Computed values

Task: estimate the r²SCAN result for ThUO4 (P4/mmm).
Answer: density 10.44 g/cm³, energy above competing phases 27 meV/atom and cohesive energy 7.71 eV/atom

Task: estimate the r²SCAN result for Lu2SiO4(O2) (C2/c).
Answer: density 7.20 g/cm³ and cohesive energy 6.49 eV/atom

Task: estimate the r²SCAN result for Ba3In6Al6Si6O32F2 (P-1).
Answer: density 4.29 g/cm³, energy above competing phases 32 meV/atom and cohesive energy 5.85 eV/atom

Experimentally, LiGaO2 (phase not stated) has a density of 4.187 g/cm³ (single crystal, orthorhombic 2mm).
Task: estimate the r²SCAN result for alpha-LiGaO2.
Answer: density 5.13 g/cm³, energy above competing phases 38 meV/atom and cohesive energy 4.70 eV/atom

Q: What does r²SCAN+rVV10 give for LiZn2InS4 (I-4)?
A: The density is 3.82 g/cm³, the energy above competing phases is 7 meV/atom and the cohesive energy is 3.53 eV/atom.

Q: What does r²SCAN give for Cs4TiO4 (I-4)?
A: The density is 4.57 g/cm³, the energy above competing phases is 43 meV/atom and the cohesive energy is 4.26 eV/atom.

Task: estimate the r²SCAN+U+rVV10 result for CrOF (P-3).
Answer: density 4.50 g/cm³ and energy above competing phases 65 meV/atom

Task: estimate the r²SCAN result for La2Rh (Pnma).
Answer: density 7.41 g/cm³, energy above competing phases 4 meV/atom, cohesive energy 5.05 eV/atom and states at Fermi level 0.80 per eV per atom

Q: What does r²SCAN give for Sr3GeO (R-3)?
A: The density is 4.08 g/cm³, the energy above competing phases is 281 meV/atom, the cohesive energy is 3.74 eV/atom and the states at Fermi level is 0.55 per eV per atom.

Task: estimate the r²SCAN result for Hf2CSb2 (P-3m1).
Answer: density 9.50 g/cm³, energy above competing phases 50 meV/atom, cohesive energy 5.75 eV/atom and states at Fermi level 0.26 per eV per atom

Q: What does r²SCAN give for HfTi3C2S3 (R3m)?
A: The density is 5.47 g/cm³, the energy above competing phases is 159 meV/atom, the cohesive energy is 6.25 eV/atom and the states at Fermi level is 0.58 per eV per atom.

Q: What does r²SCAN+rVV10 give for Ta2CS2 (P3m1)?
A: The density is 9.19 g/cm³, the energy above competing phases is -55 meV/atom, the cohesive energy is 7.20 eV/atom and the states at Fermi level is 0.02 per eV per atom.